Simulation summary

In2ZnTe4 in I-4, tetragonal by r2SCAN => lattice thermal conductivity in its best direction at 300 K by the Boltzmann equation in r2SCAN 3.66 W/(m K)
CdMg2Se3 in Cc, monoclinic by r2SCAN => lattice thermal conductivity in its best direction at 300 K by the Boltzmann equation in r2SCAN 6.39 W/(m K)
AlCd2AgS4 in I-42m, tetragonal by r2SCAN => lattice thermal conductivity in its best direction at 300 K by the Boltzmann equation in r2SCAN 2.15 W/(m K), mean lattice thermal conductivity with one isotope of each element at 300 K by the Boltzmann equation in r2SCAN 2.14 W/(m K), share of the heat-carrying phonons' scattering that is by four-phonon collisions at 300 K by the Boltzmann equation in r2SCAN 29.5 %, free path beyond which half of the heat is carried at 300 K by the Boltzmann equation in r2SCAN 75.6 nm, lattice thermal conductivity along a at 300 K by the Boltzmann equation in r2SCAN 2.15 W/(m K), lattice thermal conductivity along b at 300 K by the Boltzmann equation in r2SCAN 2.15 W/(m K)
ordered Hg0.2Cd0.8Te in R3m, rhombohedral by r2SCAN+rVV10 => lattice thermal conductivity in its best direction at 300 K by the Boltzmann equation in r2SCAN 1.56 W/(m K)
BiGaO3 in Pcca by r2SCAN => lattice thermal conductivity in its best direction at 300 K by the Boltzmann equation in r2SCAN 4.01 W/(m K)
sulvanite-type VCu3Te4 in P-43m, cubic by r2SCAN+rVV10 => lattice thermal conductivity in its best direction at 300 K by the Boltzmann equation in r2SCAN 6.78 W/(m K)
ordered Ga0.25Al0.75N in Cm, monoclinic by r2SCAN => lattice thermal conductivity in its best direction at 300 K by the Boltzmann equation in r2SCAN 173.15 W/(m K)
Cu2Ga2Te3S in C2 by r2SCAN => lattice thermal conductivity in its best direction at 300 K by the Boltzmann equation in r2SCAN 7.48 W/(m K)
beta-GaO2H by r2SCAN => lattice thermal conductivity in its best direction at 300 K by the Boltzmann equation in r2SCAN 17.11 W/(m K)
Ba4Ti3O10 in Fmm2 by r2SCAN => lattice thermal conductivity in its best direction at 300 K by the Boltzmann equation in r2SCAN 4.22 W/(m K)
Cd4ZnSe5 in R3m by r2SCAN+rVV10 => lattice thermal conductivity in its best direction at 300 K by the Boltzmann equation in r2SCAN 4.35 W/(m K)
LiNaSe in Pnma, orthorhombic by r2SCAN+rVV10 => lattice thermal conductivity in its best direction at 300 K by the Boltzmann equation in r2SCAN 4.01 W/(m K), rise in the lattice thermal conductivity in r2SCAN with dispersion forces at 300 K with one isotope of each element 4.6 %
ScTe2 in P-3m1, trigonal, temperature: 300 by r2SCAN+rVV10 (remark: without scattering by electrons; metallic, and in good metals electrons carry most of the heat; the lattice part leaves out scattering by electrons, so may be too high) => lattice thermal conductivity in its best direction at 300 K by the Boltzmann equation in r2SCAN 6.67 W/(m K), mean lattice thermal conductivity with one isotope of each element at 300 K by the Boltzmann equation in r2SCAN 5.03 W/(m K), lattice thermal conductivity along a at 300 K by the Boltzmann equation in r2SCAN 6.67 W/(m K), lattice thermal conductivity along b at 300 K by the Boltzmann equation in r2SCAN 6.67 W/(m K), lattice thermal conductivity along c at 300 K by the Boltzmann equation in r2SCAN 1.46 W/(m K)
LiNbO3-type ZnTiO3 in R3c by r2SCAN => lattice thermal conductivity in its best direction at 300 K by the Boltzmann equation in r2SCAN 5.67 W/(m K)
TiCaGeO5 in C2/c, monoclinic by r2SCAN => lattice thermal conductivity in its best direction at 300 K by the Boltzmann equation in r2SCAN 2.95 W/(m K)
GaAgTeS in Cc, monoclinic by r2SCAN+rVV10 => lattice thermal conductivity in its best direction at 300 K by the Boltzmann equation in r2SCAN 1.09 W/(m K)
InNaSi2O6 pyroxene by r2SCAN => lattice thermal conductivity in its best direction at 300 K by the Boltzmann equation in r2SCAN 6.49 W/(m K)
Sr6YScB6O18 in R-3, rhombohedral by r2SCAN => lattice thermal conductivity in its best direction at 300 K by the Boltzmann equation in r2SCAN 1.83 W/(m K)
SnGaCuSe4 in I-4, tetragonal by r2SCAN => lattice thermal conductivity in its best direction at 300 K by the Boltzmann equation in r2SCAN 6.09 W/(m K)
Rh2BaSi9 in C2/c, monoclinic by r2SCAN => lattice thermal conductivity in its best direction at 300 K by the Boltzmann equation in r2SCAN 7.22 W/(m K), rise in the lattice thermal conductivity in r2SCAN at 300 K with one isotope of each element 0.83 %
CaAl2P2 in P63/mmc by r2SCAN+rVV10 => lattice thermal conductivity in its best direction at 300 K by the Boltzmann equation in r2SCAN 19.58 W/(m K)
Zn2TeSe in R3m by r2SCAN => lattice thermal conductivity in its best direction at 300 K by the Boltzmann equation in r2SCAN 11.39 W/(m K)
SbSiTe3 in R-3, rhombohedral by r2SCAN+rVV10 => lattice thermal conductivity in its best direction at 300 K by the Boltzmann equation in r2SCAN 2.64 W/(m K)
Cu2Al2Se3S in C2 by r2SCAN => lattice thermal conductivity in its best direction at 300 K by the Boltzmann equation in r2SCAN 6.06 W/(m K)
Ba2TeI2 in P-3m1, trigonal by r2SCAN+rVV10 => lattice thermal conductivity in its best direction at 300 K by the Boltzmann equation in r2SCAN 1.11 W/(m K)
Pb2P2Se6 in P2_1/c, monoclinic by r2SCAN+rVV10 => lattice thermal conductivity in its best direction at 300 K by the Boltzmann equation in r2SCAN 0.41 W/(m K)
UNa2TeO7 in Ama2, orthorhombic by r2SCAN => lattice thermal conductivity in its best direction at 300 K by the Boltzmann equation in r2SCAN 1.79 W/(m K)
GaAg2BO4 in I-4, tetragonal by r2SCAN => lattice thermal conductivity in its best direction at 300 K by the Boltzmann equation in r2SCAN 1.60 W/(m K)
SnBeAsP in Cc, monoclinic by r2SCAN => lattice thermal conductivity in its best direction at 300 K by the Boltzmann equation in r2SCAN 29.37 W/(m K), rise in the lattice thermal conductivity in r2SCAN at 300 K with one isotope of each element 6.6 %
MgHg2ZnSe4 in I-4 by r2SCAN+rVV10 => lattice thermal conductivity in its best direction at 300 K by the Boltzmann equation in r2SCAN 0.66 W/(m K)
Ga4HgAs4Se in R3m, rhombohedral by r2SCAN => lattice thermal conductivity in its best direction at 300 K by the Boltzmann equation in r2SCAN 5.52 W/(m K)
Sr5Bi2Te2S6 in P-3m1 by r2SCAN+rVV10 => lattice thermal conductivity in its best direction at 300 K by the Boltzmann equation in r2SCAN 3.44 W/(m K)